Computed values

Crystal  Symmetry  Case  Functional  Electron affinity [eV]
Ga2AlSb3  C2221  (110) surface, 5.8 Å film  PBEsol  4.10